DFT results

crystal	symmetry	system	functional	result
La3BN3F3	P63/m	temperature: 300	r2SCAN meta-GGA	LTC in the direction of easiest heat flow at 300 K from the phonon Boltzmann equation at the r2SCAN level 7.59 W m-1 K-1; r2SCAN phonon thermal conductivity κ_ph in the direction of poorest heat conduction at 300 K 3.74 W m-1 K-1; r2SCAN anisotropy ratio (max/min) of the lattice thermal conductivity κ_L at 300 K 2.0; isotopically pure average lattice thermal conductivity at 300 K (r2SCAN, BTE) 5.04 W m-1 K-1; r2SCAN BTE coherent share of κ_lat at 300 K 5 %; r2SCAN BTE 4ph share of heat-carrying phonon scattering at T = 300 K 5 %
NaReN2	P-6m2	temperature: 300	r2SCAN meta-GGA	LTC in the direction of easiest heat flow at 300 K from the phonon Boltzmann equation at the r2SCAN level 101.69 W m-1 K-1; r2SCAN phonon thermal conductivity κ_ph in the direction of poorest heat conduction at 300 K 9.72 W m-1 K-1; r2SCAN anisotropy ratio (max/min) of the lattice thermal conductivity κ_L at 300 K 10.5; isotopically pure average lattice thermal conductivity at 300 K (r2SCAN, BTE) 72.03 W m-1 K-1; mean phonon Γ/ω (r2SCAN, 300 K) 0.5 %; r2SCAN BTE 4ph share of heat-carrying phonon scattering at T = 300 K 11 %